Calculated properties

PdFe5Pt in Cm | PBEsol | mean Pt–neighbor distance (12 nearest neighbors): 2.680 angstrom | mean Fe–neighbor distance (12 nearest neighbors): 2.628 angstrom
PdRh2PtAg2 in C2/m | r2SCAN | mean Pt–neighbor distance (12 nearest neighbors): 2.772 angstrom | mean Pd–neighbor distance (12 nearest neighbors): 2.768 angstrom
Fe2Co3Pt2 in C2/m | PBEsol | mean Pt–neighbor distance (12 nearest neighbors): 2.603 angstrom
Nb4Pd7Pt5 in Cm | r2SCAN | mean Pt–neighbor distance (12 nearest neighbors): 2.797 angstrom | mean Pd–neighbor distance (12 nearest neighbors): 2.797 angstrom
PdPt5CoAl2 in Fmm2 | r2SCAN | mean Pt–neighbor distance (12 nearest neighbors): 2.768 angstrom
Pt5Te in C2/m | PBEsol | mean Pt–neighbor distance (12 nearest neighbors): 2.834 angstrom
Pt2Ni3 in Pm | r2SCAN | mean Pt–neighbor distance (12 nearest neighbors): 2.667 angstrom
Pd2Pt8Ag in C2/m | r2SCAN | mean Pt–neighbor distance (12 nearest neighbors): 2.792 angstrom